Calculated properties

crystal	space group	theory	remark	total energy minus that of the Cm configuration in which 42% of pairs are unlike [meV per atom]
Cd₄SeTe₃	Cc, No. 9	PBEsol	-	-1.268
AlGa3N4	Cc	PBE+D3	doubtful: it includes the strain energy of another functional's geometry	-0.960
AlIn₃Sb₄	Cm, No. 8	WC	doubtful: it includes the strain energy of another functional's geometry	4.690
Ge₄Si₃Sn	Pm, No. 6	GFN1-xTB (tight binding)	-	-4.216
Al₃As₄Ga	Pm, No. 6	PET-OMAD-S (machine-learned potential)	-	-0.062
Zn4SSe3	Pm	PBEsol	doubtful: it relaxed to a cell whose proportions differ from the given one's by over 8%	2.030